Computed values

Mg4SnGeSi2N8 [#1], uniaxial strain ∥ [001]: -1% / GGA-PBEsol / CBM effective mass 0.29 m_e
LaBiAl2O6 [#132], pressure: 4 GPa / GGA-PBEsol / CBM effective mass 0.45 m_e
Mg2GeSiN4 [#7] / LDA / CBM effective mass 0.30 m_e
WMo3S6Se2 [#8] / r2SCAN+D3(BJ) (remark: doubtful) / CBM effective mass 0.59 m_e
ZrSiC2 [#186], -1.2% equibiaxial strain in (0001) / GGA-PBEsol / CBM effective mass 0.44 m_e
ordered Hf0.25Zr0.75O2 [#38], uniaxial strain ∥ [100]: +0.5% / GGA-PBEsol / CBM effective mass 0.79 m_e
ordered In1.5Al0.5O3 [#146] / r²SCAN / CBM effective mass 0.22 m_e
NaLaTi2O6 [Pmm2] / GGA-PBE (remark: doubtful) / CBM effective mass 0.61 m_e
NaInO2 [#166], +1.6% equibiaxial strain in (0001) / GGA-PBE / CBM effective mass 0.26 m_e
CdHfO3 [C2/m] / GGA-PBEsol / CBM effective mass 0.40 m_e
ordered W0.75Mo0.25S2 [#187], pressure: 6 GPa / r²SCAN / CBM effective mass 0.46 m_e
α-HgS, -3% equibiaxial strain in (0001) / revPBE+D3(BJ) / CBM effective mass 0.66 m_e [experimental value: unstrained HgS (β, F-43m): electron mass 0.028 m_e]
rhombohedral Al4C3, +3% biaxial (0001) strain at constant perpendicular cell length / GGA-PBEsol (remark: doubtful) / CBM effective mass 0.32 m_e
Sc2InGaN4 [#156], constrained to the Sc2InAlN4 lattice / GGA-PBEsol / CBM effective mass 0.21 m_e
ordered W0.75Mo0.25Te2 [#25] / PBE+D3(BJ) (remark: doubtful) / CBM effective mass 0.41 m_e
GeSiO4 [C2], at 4 GPa / GGA-PBEsol / CBM effective mass 0.53 m_e
MnSiCl6 [#146] / LDA (remark: doubtful) / CBM effective mass 1.88 m_e
ordered ZnS0.75Te0.25 [#8], -3% equibiaxial strain in (001) / r²SCAN / CBM effective mass 0.20 m_e
Sr2HfSnN4 [C2/m] / GGA-PBEsol (remark: doubtful) / CBM effective mass 0.45 m_e
CaZn2S2Te [Imm2] / PBEsol+D3 / CBM effective mass 0.18 m_e
HfZrO4 [R-3m] / GGA-PBE / CBM effective mass 0.91 m_e
NaTlO [P63mc], +1% biaxial strain in the (0001) plane / WC / CBM effective mass 0.27 m_e
Mg2GeO2Se2 [#8], uniaxial strain ∥ [010]: -3% / GGA-PBEsol / CBM effective mass 0.28 m_e
Zr2PtNiSn2 [#160] / mBJ / CBM effective mass 0.89 m_e
MgCo2O3 [Cmc21] / r²SCAN (remark: doubtful) / CBM effective mass 5.44 m_e
ordered In0.25Al0.75P [#6], pressure: 1.5 GPa / GLLB-SC / CBM effective mass 0.33 m_e
B3BiAsSb [#156] / GGA-PBE / CBM effective mass 0.17 m_e
BaCdF4 [#123] / GGA-PBE / CBM effective mass 0.51 m_e
α-Si3N4, uniaxial strain ∥ [11-20]: -1.5% / GFN1-xTB (tight binding) / CBM effective mass 0.90 m_e [experimental value: Si3N4 (amorphous): electron mass 0.5 m_e (film, approximate value)]
GaAl2N3 [#156], -0.5% equibiaxial strain in (0001) / GGA-PBEsol / CBM effective mass 0.28 m_e
Al4TeSeS2 [#156], uniaxial strain ∥ [11-20]: +2% / PBE+D3(BJ) (remark: doubtful: the gap is so narrow that the bands may be inverted) / CBM effective mass 0.61 m_e
SiO2 [#70], uniaxial strain ∥ [100]: -0.5% / GGA-PBE / CBM effective mass 0.56 m_e [experimental value: SiO2 (amorphous): electron mass 0.5 m_e (film, tunnelling effective mass, thermally grown thin oxide, Fowler-Nordheim tunnelling)]